{"compound": "clean AlN(10-10)", "system": "C atom (bonded to 3 H and Si; one of 3 alike) of intact adsorbed SiMe3(NMe2), coverage 1.08 × 10¹⁴ cm⁻²", "method": "PBEsol ΔSCF on r²SCAN+rVV10 geometries", "remark": "not checked against measurements; at best metastable, as a reacted form is lower", "C 1s CLS (reference: C bonded to 3 H and 1 Si in gaseous TMSDMA) [eV]": -0.61}
{"compound": "hydroxylated monoclinic HfO2 (-111) facet with 2.3 terminal OH and 2.3 μ-OH groups per nm²", "system": "C atom (in C7H9Ru; bonded to 2 H and 2 C) of the adsorbed product of the step O-H* + Ru(EtCp)2 → O-Ru(EtCp)* + EtCpH, coverage 0.76 × 10¹⁴ cm⁻²", "method": "PBEsol ΔSCF on r²SCAN+rVV10 geometries", "remark": "not checked against measurements; the product may have lower forms", "core-level C 1s binding-energy shift (relative to C bonded to 2 H and 2 C in gaseous Ru(EtCp)2) [eV]": -0.23}